According to r2SCAN, an O atom (bonded to 2 In and 1 Ga; 3.18 Å from the defect) at an O vacancy (charge 0; the missing O was bonded to 1 In and 3 Zn; nearest metals Zn at 1.6 Å, Zn at 1.8 Å, In at 1.9 Å, Zn at 2.5 Å and Ga at 3.3 Å) in InGaZnO4 with an amorphous structure (remark: such values missed their lab check; a learned potential made the glass) has a NQCC C_Q for ¹⁷O of 4.65 MHz and an asymmetry η_Q of the quadrupole coupling tensor of 0.38.